Simulation summary

Si, B_Si–V_Si complex, charge 0, spin 1/2, about Cs symmetry, nucleus: Si with 4 Si at 2.36 Å, 3.81 Å from the atom with the most spin by PBEsol on HSE06 geometries (remark: the isotropic part lacks core polarization) → ²⁹Si isotropic hyperfine coupling constant -21.6 MHz, anisotropic ²⁹Si hyperfine constant b (A∥ = a + 2b) -3.87 MHz
GaAs [F-43m, cubic], Al solute atom at an Ga lattice site, coherent TB on (111),, ortho-twin, in the 0 charge state by r²SCAN (VASP) (remark: not checked against measurements; no larger than its uncertainty) → change in the fault energy per 1% of sites (of the Ga sites, estimated for a dilute random solution) -0.1 mJ/m²
MoH2 on a tetragonal MoSi2(110) surface terminated by both Mo and Si atoms by optB88-vdW//rev-vdW-DF2 (remark: the same calculation in rev-vdW-DF2 missed its lab check) → formation energy using bulk molybdenum and the gas-phase H2 molecule as references 0.31 eV
a-SiO2 (4.1 OH/nm²), reaction O-H* + MoF6 → O-MoF5* + HF at a full inhibitor layer of acetic acid (bound by AcOH + OH* → C2H3O2* + H2O; 3.4 per nm²), 10 Pa gas pressure, 1.45 nm² cell by transition-state theory on optB88-vdW//r²SCAN+rVV10 (remark: not checked against measurements; one patch of a glass that a learned potential made; the slab has a lower form; with estimated vibrations) → log10 of the forward rate constant from the adsorbed state (s⁻¹) at 400 °C -2.4
BAs [F-43m, cubic], (111) ISF, 2% in-plane biaxial compression by HSE06 on r²SCAN geometries → change in electron potential energy across the fault in the direction of the cation face -0.052 eV
pristine W(110), reaction Mo(PhEt)2 → C16H19Mo* + H* (by C-H scission; Mo(PhEt)2 = bis(ethylbenzene)molybdenum) at a full inhibitor layer of butanal (bound by butanal → C4H7O* + ½ H2; 4.0 per nm²), 10 Pa gas pressure, 1.48 nm² cell by transition-state theory on optB88-vdW//r²SCAN+rVV10 (remark: not checked against measurements; with estimated vibrations) → Arrhenius parameter E_a for the rate constant from the adsorbed state at 250 °C 1.96 eV, log10 of the forward rate constant from the adsorbed state (s⁻¹) at 250 °C -7.2, log10(k_−1/s⁻¹) for the reverse step at 250 °C 5.0, log10 of the reaction probability at 250 °C -16.9
Pca2_1 HfO2:(La,Ti) with 12.5% La and 6.25% Ti on the cation sublattice and 3.12% charge-compensating V_O on the O sublattice, zero stress, one Hf26La4Ti2O62 SQS supercell, coherent switching, oxygen moving across the cation planes, Pbcm pathway by r²SCAN+rVV10 (remark: the polar phase is strongly distorted; includes an atom's hop to another site) → average relative displacement of anions and cations on polarization reversal 0.887 Å, path-averaged dynamical charge of the anion -2.02 e
gaseous MoO2ClBr, name: bromochlorodioxomolybdenum by B2GP-PLYP-D3(BJ)//ωB97X-D3(BJ) (remark: not checked against measurements) → IP_vert 11.39 eV, adiabatic ionisation energy 11.11 eV, vertical electron affinity 1.69 eV, adiabatic EA 2.41 eV, vertical detachment energy (VDE) of the anion 2.72 eV
a regular Si-Si bond near the interface of SiO2 on relaxed Si0.25Ge0.75(001), 0.7 Å into the Si0.25Ge0.75 from interface 2, total charge 0, reaction: Si-Si + H2 → Si-H + H-Si by r2SCAN (remark: one path at one site in one model; not checked against measurements) → initial-state energy relative to the isolated neutral site and gas-phase H2 1.40 eV, E_FS relative to neutral site + H2(g) 1.01 eV
beta-Si3N4 [P63/m, hexagonal], Al_Si–H_i complex, charge -1, spin 1/2, about Cs symmetry, nucleus: Si with 4 N at 1.73 to 1.74 Å, 2.74 Å from the atom with the most spin by r²SCAN on HSE06 geometries (remark: this charge is never the stable one; the isotropic part lacks core polarization) → ²⁹Si isotropic hyperfine coupling constant -2.65 MHz, anisotropic ²⁹Si hyperfine constant b (A∥ = a + 2b) -0.49 MHz
H-terminated Si0.5Ge0.5(100)-(2×1) with one H per dimer atom, reaction Si-H* + MoO2Cl2 → Si-MoO2Cl* + HCl (ligand exchange on a hydrogen-ended surface), 1.22 nm² surface cell by transition-state theory on HSE06-D3(BJ)//r²SCAN+rVV10 (remark: not checked against measurements; one random arrangement of the alloy) → log₁₀ of the rate of crossing the barrier from the gas, per free site, in s⁻¹, at p = 1 Torr and T = 100 °C -6.2, log₁₀ of the rate of crossing the barrier from the gas, per free site, in s⁻¹, at p = 1 Torr and T = 200 °C -4.6, log₁₀ of the rate of crossing the barrier from the gas, per free site, in s⁻¹, at p = 1 Torr and T = 300 °C -3.6, log₁₀ of the rate of crossing the barrier from the gas, per free site, in s⁻¹, at p = 1 Torr and T = 400 °C -2.8, base-10 logarithm of the rate constant (s⁻¹) at 100 °C, with the adsorbed state as the initial state -2.5, base-10 logarithm of the rate constant (s⁻¹) at 200 °C, with the adsorbed state as the initial state 0.8
the aqueous cleavage of the Si-O bond of Si(OPO(OH)2)(OSiH3)2-OSiH3 (a cluster model of SiO2) by F⁻, 3 further explicit waters, etchant at 1 mol/L, associative path by ωB97M-V/SMD//B3LYP-D4 (remark: this method missed its lab check) → Gibbs free energy of association of the separated reactants into the reactant complex at 25 °C -18.1 kJ/mol, free energy of TS1 (Si–F formation with H transfer) relative to the isolated reactants at 25 °C 1.1 kJ/mol, Gibbs free energy change for forming the intermediate adduct from the separated reactants at 25 °C -25.1 kJ/mol, ΔG‡ of the second TS (Si–O scission with H transfer, 25 °C) measured from the separated reactants -1.0 kJ/mol, free energy of the product complex with respect to the isolated reactants at 25 °C -15.3 kJ/mol